DFT results

Compound, Symmetry, Method, Result
CaPdGa4, Pmma, DFT-r2SCAN, unscreened plasma energy of free electrons 4.55 eV; least unscreened plasma energy over polarisations 4.39 eV; lowest plasmon 13.86 eV; plasmonic quality −ε1/ε2 at 633 nm 0.29; sunlight absorbed by an opaque piece 34 %; daylight through a 10 nm film 13 %
YAgBi2, P4/nmm, r2SCAN+rVV10, interband ε2 (3 eV) 17; interband ε2 (5 eV) 6.5
C14H12CdN4OS2, C2/c, r2SCAN+rVV10, distance to the next valence band 0.00 eV
Mg3RhAu2, P4/mmm, DFT-r2SCAN, plasma frequency 6.56 eV; rms Fermi velocity 9.77 ×10⁵ m/s; resistivity times mean free path 11.7 ×10⁻¹⁶ Ω m²; lowest plasma frequency 6.24 eV; highest plasma frequency 7.17 eV; resistivity times mean free path along best axis 10.0 ×10⁻¹⁶ Ω m²